Calculated properties

Within DFT (PBEsol), a neutral zirconium monovacancy (v_{Zr}) in ZrV3Mo2N6 (P3m1, #156) (48-atom supercell, referenced to the pure elements) is found to have a ΔEf of 2.5 eV.
Within DFT (PBEsol), antimony replacing nitrogen (Sb_{N}) (site 4 of 6) in AlB2N3 (Pm, #6) (1 of 36 replaced) (remark: doubtful: the cell isn't fully relaxed) is found to have a substitution energy of 9.5 eV.
Germanium replacing indium (Ge_{In}) (site 1 of 2) in CsInBr3 (R-3, #148) (1 of 6 replaced) was studied in HISS (remark: doubtful), where its calculated width of the largest electronic gap close to EF equals 0.757 eV and its total spin moment ms of the cell equals 1 Bohr magnetons.
Magnesium replacing aluminum (Mg_{Al}) (next to 1 N) in Ga2Al3N3P2 (R3m, #160) (1 of 12 replaced) was studied in optB88-vdW, where its density of states within about 0.4 eV of the Fermi energy equals 0.099 states/eV per atom.
the (001) CsAlSe2 surface (C2/c, #15) (thickness t = 11.1 Å) was studied in rSCAN, where its EA equals 2.4 eV.
A neutral oxygen monovacancy (V_{O}) in SrHOI (C2/m, #12) (calculated in a cell of 32 atoms) was studied in hybrid DFT (HSE06), where its calculated width of the largest electronic gap close to EF equals 5.168 eV and its calculated HOMO-LUMO gap equals 5.168 eV.
AlPSSe3 (P1, #1) was studied in r²SCAN+D4, where its calculated width of the largest electronic gap close to EF equals 1.949 eV and its calculated HOMO-LUMO gap equals 1.949 eV.
Cs5F4Cl (C2/m, #12) was studied in hybrid DFT (HSE06), where its calculated Eg^dir equals 6.460 eV.
The (110) surface of Sc2AgGa (P4/mmm) (7.0 Å film) was studied in DFT (LDA), where its density of states within about 0.2 eV of the Fermi energy equals 1.115 states/eV per atom.
Within rev-vdW-DF2, antimony replacing arsenic (Sb_{As}) (site 2 of 2) in La8As5P (I-4, #82) (x_Sb = 20%) is found to have a density of states within about 0.4 eV of the Fermi energy of 0.810 states/eV per atom.
Within MS1, the (11-20) BaPdCuSi surface (R3m, #160) (thickness t = 4.2 Å) (remark: doubtful: it includes the strain energy of another functional's geometry) is found to have a surface formation energy of 0.9 J/m².
Within r²SCAN+SOC, the (010) CsNa2F3 surface (Immm, #71) (thickness t = 4.6 Å) is found to have an EA of 0.6 eV.
The (101) surface of U2N2Te (I4/mmm) (3.7 Å film) was studied in HSEsol (remark: doubtful), where its calculated E_gap equals 1.2 eV.
Within PBEsol+DMFT, the (001) surface of Cr4AlTe8 (F-43m) (16.6 Å film) is found to have a largest lasting magnetic moment of any d shell in the paramagnetic regime of 3.446 Bohr magnetons and a largest instantaneous d-shell magnetic moment of 3.663 Bohr magnetons.
Within DFT (PBEsol), silicon replacing aluminum (Si_{Al}) in Cs2LiAlCl6 (Fm-3m, #225) (1 of 4 replaced) is found to have a substitution energy of 3.2 eV.
the (100) NbRu3 surface (I4/mmm, #139) (thickness t = 5.8 Å) was studied in SOGGA, where its electron work function equals 4.6 eV.